CaAl2(NH2)8 (Pc) was studied in r2SCAN+rVV10, where its electrons per atom (filled shells, Al 3p) equals 0.9, its band centre from the valence band top (filled shells, Al 3p) equals -3.29 eV, its electrons per atom (filled shells, N 2p) equals 4.5, its band centre from the valence band top (filled shells, N 2p) equals -3.21 eV, its electrons per atom (filled shells, H 1s) equals 0.4 and its band centre from the valence band top (filled shells, H 1s) equals -5.75 eV.

Zr10NiSnSb4 (I422) was studied in r2SCAN meta-GGA, where its electrons per atom (filled shells, Zr 4d) equals 3.2, its band centre from the Fermi level (filled shells, Zr 4d) equals -1.67 eV, its electrons per atom (filled shells, Ni 3d) equals 8.7, its band centre from the Fermi level (filled shells, Ni 3d) equals -1.91 eV, its electrons per atom (filled shells, Sn 5s) equals 1.3 and its band centre from the Fermi level (filled shells, Sn 5s) equals -8.28 eV.

Ba1 Cs2 F12 V3 (C2/m) was studied in r2SCAN+U, where its electrons per atom (filled shells, F 2p) equals 5.7 and its band centre from the Fermi level (filled shells, F 2p) equals -6.23 eV.

La3CoSn (P-1) was studied in r2SCAN meta-GGA, where its electrons per atom (filled shells, La 5d) equals 2.3, its band centre from the Fermi level (filled shells, La 5d) equals -1.60 eV, its electrons per atom (filled shells, La 4f) equals 0.2, its band centre from the Fermi level (filled shells, La 4f) equals -1.33 eV, its electrons per atom (filled shells, Co 3d) equals 7.9 and its band centre from the Fermi level (filled shells, Co 3d) equals -1.77 eV.

Cs1 K1 O3 Sn2 (R-3m) was studied in r2SCAN+rVV10, where its electrons per atom (filled shells, Cs 5p) equals 5.9, its band centre from the valence band top (filled shells, Cs 5p) equals -8.74 eV, its electrons per atom (filled shells, K 3p) equals 6.0, its band centre from the valence band top (filled shells, K 3p) equals -14.42 eV, its electrons per atom (filled shells, Sn 5s) equals 1.3 and its band centre from the valence band top (filled shells, Sn 5s) equals -5.30 eV.

Y(HSO₄)₃·H₂O (P-1) was studied in r2SCAN meta-GGA, where its electrons per atom (filled shells, Y 4d) equals 1.1, its band centre from the valence band top (filled shells, Y 4d) equals -4.50 eV, its electrons per atom (filled shells, H 1s) equals 0.4, its band centre from the valence band top (filled shells, H 1s) equals -7.64 eV, its electrons per atom (filled shells, S 3p) equals 1.3 and its band centre from the valence band top (filled shells, S 3p) equals -6.28 eV.

C₁₁H₇NO₆ (P-1) was studied in r2SCAN+rVV10, where its electrons per atom (filled shells, N 2p) equals 1.9 and its band centre from the valence band top (filled shells, N 2p) equals -7.96 eV.

Al7 Cu16 Er6 (Fm-3m) was studied in r2SCAN meta-GGA, where its electrons per atom (filled shells, Er 5d) equals 2.3, its band centre from the Fermi level (filled shells, Er 5d) equals -2.19 eV, its electrons per atom (filled shells, Cu 3d) equals 9.7, its band centre from the Fermi level (filled shells, Cu 3d) equals -3.37 eV, its electrons per atom (filled shells, Al 3p) equals 2.7 and its band centre from the Fermi level (filled shells, Al 3p) equals -3.01 eV.